{"formula": "elementary step HCl* → Cl* + H* on the Si-terminated TaSi2(10-12) surface bearing 5.2 pre-adsorbed Cl per nm²", "case": "1.53 nm² surface supercell", "xc": "rev-vdW-DF2", "remark": "this method missed its lab check on clean surfaces' barriers; any barrier to entering the layer is left out", "energy of the transition state relative to the gas-phase reactant [eV]": -0.03}
{"formula": "reaction Al(CH3)2Cl* → Al(CH3)2* + Cl* on Al-terminated θ-CuAl2(001) precovered with 2.2 Me-amd per nm²", "case": "1.83 nm² cell, Me-amd: N,N'-dimethylacetamidinate", "xc": "r2SCAN+rVV10//rev-vdW-DF2", "remark": "the same calculation in rev-vdW-DF2 missed its lab check on clean surfaces' barriers; the layer has a lower arrangement that the search missed; counts from the reactant's rearranged layer; the top may be too high, as its layer is in a higher form than the reactant's", "energy of the transition state relative to the gas-phase reactant [eV]": -1.29}
{"formula": "reaction Ni(iPr-amd)2* → Ni(iPr-amd)* + iPr-amd* on Al/Ni-terminated NiAl(110) precovered with 21.9 Ni per nm²", "case": "1.64 nm² cell, iPr-amd: N,N'-diisopropylacetamidinate", "xc": "r2SCAN+rVV10//rev-vdW-DF2", "remark": "the same calculation in rev-vdW-DF2 missed its lab check on clean surfaces' barriers; the barrier may be far too high, as the path may not begin at the reactant's lowest pose; the surface itself rearranges; may include the slab's own magnetism; the program warned about an electronic state", "energy of the transition state relative to the gas-phase reactant [eV]": -4.61}
{"formula": "the reaction RuO4* → RuO3* + O* on Ru(10-15) precovered with 8.9 CO per nm²", "case": "1.35 nm² cell", "xc": "r2SCAN+rVV10//rev-vdW-DF2", "remark": "the same calculation in rev-vdW-DF2 missed its lab check on clean surfaces' barriers; the barrier may be too high, as the path starts above the reactants' lowest state; the layer rearranges into a higher form than its reference, and a lower one may exist; the search may have missed a lower arrangement of the layer; the saddle is mainly another motion than the bond's breaking", "energy of the transition state relative to the gas-phase reactant [eV]": -4.94, "energy of the transition state less that on the clean surface, both relative to the gas [eV]": 2.31}
{"formula": "reaction Rh(Me-amd)(CO)2* → Rh(Me-amd)(CO)* + CO* on Rh(111) precovered with 7.6 CO per nm²", "case": "1.57 nm² cell, Me-amd: N,N'-dimethylacetamidinate", "xc": "r2SCAN+rVV10//rev-vdW-DF2", "remark": "the same calculation in rev-vdW-DF2 missed its lab check on clean surfaces' barriers; any barrier to entering the layer is left out; the slab's lower magnetic state isn't used", "energy of the transition state relative to the gas-phase reactant [eV]": -3.30}
{"formula": "reaction Al(EtCp)I2* → Al(EtCp)I* + I* on Al-terminated Ni2Al3(10-11)", "xc": "optB88-vdW//rev-vdW-DF2", "remark": "the same calculation in rev-vdW-DF2 missed its lab check", "energy of the transition state relative to the gas-phase reactant [eV]": -3.00}
{"formula": "the reaction MoO2(acac)2* → MoO2(CH3C(O)CHC(CH2)O)(acac)* + H* on Mo(321) precovered with 5.4 CH3 per nm²", "case": "1.67 nm² cell, acac: acetylacetonate", "xc": "RPBE//rev-vdW-DF2", "remark": "a stray imaginary mode, so a lower structure may lie near; the layer rearranges into a higher form than its reference, and a lower one may exist; the search may have missed a lower arrangement of the layer", "energy of the transition state relative to the gas-phase reactant [eV]": 0.65}
{"formula": "reaction Si2Cl6* → 2 SiCl3* on Co/Si-terminated CoSi(100) precovered with 2.6 acac per nm²", "case": "1.56 nm² cell, acac: acetylacetonate", "xc": "RPBE//rev-vdW-DF2", "remark": "a lower path, on which other bonds change too, may exist", "energy of the transition state relative to the gas-phase reactant [eV]": 4.10}
{"formula": "the reaction HCOOH* → HCOO* + H* on Ir(111) precovered with 1.9 acac per nm²", "case": "1.61 nm² cell, acac: acetylacetonate", "xc": "optB88-vdW//rev-vdW-DF2", "remark": "the same calculation in rev-vdW-DF2 missed its lab check on clean surfaces' barriers; any barrier to entering the layer is left out", "energy of the transition state relative to the gas-phase reactant [eV]": -0.47}
{"formula": "the reaction Ni(CO)4* → Ni(CO)3* + CO* on Ni-terminated δ-Ni2Si(100) (axes b < a < c) precovered with 3.8 CO per nm²", "case": "1.05 nm² cell", "xc": "optB88-vdW//rev-vdW-DF2", "remark": "the same calculation in rev-vdW-DF2 missed its lab check on clean surfaces' barriers; the layer rearranges into a higher form than its reference, and a lower one may exist; only an estimate, as no saddle converged", "energy of the transition state relative to the gas-phase reactant [eV]": -1.77}
{"formula": "the reaction MoBr4* → MoBr3* + Br* on Si-terminated tetragonal MoSi2(112) precovered with 5.6 I per nm²", "case": "1.24 nm² cell", "xc": "RPBE//rev-vdW-DF2", "remark": "the surface itself rearranges; the layer rearranges into a higher form than its reference, and a lower one may exist; the search may have missed a lower arrangement of the layer", "energy of the transition state relative to the gas-phase reactant [eV]": 3.73, "energy of the transition state less that on the clean surface, both relative to the gas [eV]": 5.14}
{"formula": "surface reaction SiClI3(a) → SiClI2(a) + I(a) on the Si termination of HfSi(210) (unit cell axes b < c < a)", "xc": "RPBE//rev-vdW-DF2", "remark": "it probably has a faster way to split; the top lies below the separated reactants or products", "energy of the transition state relative to the gas-phase reactant [eV]": -1.06}
{"formula": "reaction NiCp(NO)* → Ni(NO)* + (Cp)* on Ni/Si-terminated NiSi(111) precovered with 4.3 I per nm²", "case": "1.16 nm² surface supercell", "xc": "optB88-vdW//rev-vdW-DF2", "remark": "the same calculation in rev-vdW-DF2 missed its lab check on clean surfaces' barriers; the saddle has no imaginary mode on a rigid slab; the layer rearranges into a higher form than its reference, and a lower one may exist; DFT didn't follow the whole path; the saddle is mainly another motion than the bond's breaking; further bonds break past the saddle", "energy of the transition state relative to the gas-phase reactant [eV]": -0.55, "energy of the transition state less that on the clean surface, both relative to the gas [eV]": 1.13}
{"formula": "surface reaction SiH2I2* → SiHI2* + H* on silicon-terminated NbSi2(10-12) precovered with 7.8 CH3/nm²", "case": "1.53 nm² surface supercell", "xc": "r2SCAN+rVV10//rev-vdW-DF2", "remark": "the same calculation in rev-vdW-DF2 missed its lab check on clean surfaces' barriers; the surface itself rearranges; the layer rearranges into a higher form than its reference, and a lower one may exist; may include a further rebuilding of the surface; any barrier to entering the layer is left out", "energy of the transition state relative to the gas-phase reactant [eV]": 0.81}
{"formula": "reaction HCl* → Cl* + H* on Si-terminated IrSi(011) (axes b < a < c) precovered with 8.9 Cl per nm²", "case": "1.57 nm² surface supercell", "xc": "RPBE//rev-vdW-DF2", "remark": "any barrier to entering the layer is left out", "energy of the transition state relative to the gas-phase reactant [eV]": 0.93}
{"formula": "reaction Hf(CH3)2Cp2* → Hf(CH3)Cp2* + CH3* on Hf/N-terminated HfN(100)", "xc": "optB88-vdW//rev-vdW-DF2", "remark": "the same calculation in rev-vdW-DF2 missed its lab check", "energy of the transition state relative to the gas-phase reactant [eV]": -0.57}